When RuTlF₆ in #166 is calculated with LDA, the net magnetization is 0.38 μB/atom.
We ran PET-OMAD-S (machine-learned potential) on the neutral V_Pb defect (site 1 of 4) in Pb₇S₂Se₅ in #12 (42-atom supercell, elemental reference states) and found that its ΔEf is 1.43 eV.
We ran r2SCAN on Al substituting for Ni (site 1 of 3) in CoNi7 in P-6m2 (1 in 21) and found that its DOS within ~0.4 eV of EF is 1.202 states/eV per atom, its spin polarisation near the Fermi level is -75.38 %, its net μ_spin per cell is 19.34 μB and its largest single-site spin moment (m_max) is 2.072 μB.
We ran r2SCAN on Fe₃Si₄(010) surface in #12 (film thickness 3.6 Å) and found that its electron work function is 4.44 eV.
We ran SOGGA on the neutral V_Ti defect in Ti₂FeAl₃ in #194 (36-site supercell) (remark: doubtful: the result may owe much to the strain of another method's geometry) and found that its DOS within ~0.4 eV of EF is 0.999 states/eV per atom.
When MnCO₃(001) surface in #13 (film thickness 11.6 Å) is calculated with r2SCAN (remark: not the ground state), the net magnetization is 1.00 μB/atom.
When the (100) surface of SrRh2As2 in I4/mmm (8.1 Å film) is calculated with PBEsol, the calculated E_gap is 0.00 eV.
When the (11-20) surface of Hf4C3 in R-3m (6.5 Å film) is calculated with LDA (remark: doubtful: it includes the strain energy of another functional's geometry), the surface energy γ is 3.42 J/m^2.
We ran PBEsol on TiCo₃(0001) surface in #194 (film thickness 14.4 Å) and found that its mean nearest-neighbor separation is 2.457 Å, its film thickness measured between the outermost atomic centers is 12.29 Å and its closest atom–atom distance is 2.429 Å.
We ran r2SCAN on the neutral V_In defect (site 4 of 5) in In₅Al₃PSb₇ in #6 (32-atom supercell, elemental reference states) (remark: doubtful) and found that its ΔEf is 2.94 eV.
We ran r2SCAN on TaNb₂MoW₂ in #12 and found that its mean atomic volume is 16.7 A^3/atom.
When the neutral Ir_U defect in U₂IrC₂ in #139 (25-atom supercell, elemental reference states) is calculated with r2SCAN (remark: doubtful), the ΔEf is 3.05 eV.
We ran PBEsol on the Al_Ge defect (site 6 of 7) in Sn₈Ge₇Si in #1 (1 out of 14) and found that its DOS within ~0.4 eV of EF is 0.147 states/eV per atom.
When Cs₂VF₄(100) surface in #139 (film thickness 6.3 Å) is calculated with PBEsol (remark: not the ground state), the largest single-site spin moment (m_max) is 2.330 μB.
We ran PBEsol on the neutral V_Co defect (11-fold site) in Co₂PtCu₄Al₃ in #156 (30-site supercell) and found that its DOS within ~0.4 eV of EF is 0.759 states/eV per atom, its spin polarisation near the Fermi level is -17.53 %, its net μ_spin per cell is 2.028 μB and its largest single-site spin moment (m_max) is 1.012 μB.
We ran rev-vdW-DF2 on the neutral Al_Ga defect in Hf₂GaAl₃ in #166 (24-atom supercell, elemental reference states) (remark: doubtful: it includes the strain energy of another functional's geometry) and found that its ΔEf is -0.02 eV.
We ran PBEsol on the neutral Liᵢ defect in CsMnO₆At in #149 (27-site supercell) and found that its net μ_spin per cell is 7.999 μB and its largest single-site spin moment (m_max) is 2.415 μB.
We ran PBEsol on Fe substituting for Pd in Pt2Pd4B in Fddd (1 in 16) and found that its DOS within ~0.4 eV of EF is 0.867 states/eV per atom, its spin polarisation near the Fermi level is -11.12 %, its net μ_spin per cell is 4.351 μB and its largest single-site spin moment (m_max) is 3.127 μB.
When the (100) surface of Ba2PdPH in P21/m (13.0 Å film) is calculated with N12-SX, the calculated minimum direct energy gap is 0.483 eV.
When Ni₅Ga₂Sb in #139 is calculated with v2-sregTM, the DOS within ~0.4 eV of EF is 0.530 states/eV per atom.
When Ag₂MnSiS₄ in #121 is calculated with DD-r²SCANH, the net magnetization is 0.62 μB/atom.
We ran r²SCAN+SOC on Sc₄FeBi(001) surface in #15 (film thickness 5.2 Å) and found that its DOS within ~0.2 eV of EF is 0.690 states/eV per atom.
We ran HSE06 on the neutral Cr_Ti defect (site 4 of 4) in Ti₄Cr₂C₃N₃ in #156 (48-atom supercell, elemental reference states) (remark: doubtful: it includes the strain energy of another functional's geometry) and found that its ΔEf is 3.18 eV.
When Hf₂AgZn₂ in #127 is calculated with MS1, the DOS within ~0.2 eV of EF is 0.602 states/eV per atom.
We ran r2SCAN on HgZn₄S₂Te₃(010) surface in #8 (film thickness 6.2 Å) and found that its EA is 3.60 eV.
We ran PET-OMat-S (machine-learned potential) on Ti₃Nb₂Al₂(0001) surface in #166 (film thickness 13.3 Å) and found that its surface energy γ is 2.23 J/m^2.
We ran MVS on the neutral Ba_La defect in BaLaPd₂Sb₂ in #164 (24-site supercell) (remark: doubtful) and found that its DOS within ~0.4 eV of EF is 0.356 states/eV per atom.
We ran HSE06 on BiInO₃(112̄0) surface in #161 (film thickness 8.8 Å) and found that its calculated minimum direct energy gap is 3.708 eV.
When Mo₅WFe₂S₈ in #1 is calculated with r2SCAN, the mean atomic volume is 17.0 A^3/atom.
When IrPd₃As₈(0001) surface in #148 (film thickness 6.9 Å) is calculated with r2SCAN, the mean nearest-neighbor separation is 2.494 Å, the film thickness measured between the outermost atomic centers is 6.083 Å and the closest atom–atom distance is 2.442 Å.
When a (100) surface slab of CaIrP (film thickness ~8 Å, plane indexed on the ordered lattice, La replacing the outermost Ca atoms) is calculated with vdW-DF-C09, the DOS within ~0.2 eV of EF is 0.495 states/eV per atom.
When TaNbNi₂Al₄ in #8 is calculated with r²SCAN+SOC, the DOS within ~0.4 eV of EF is 0.712 states/eV per atom.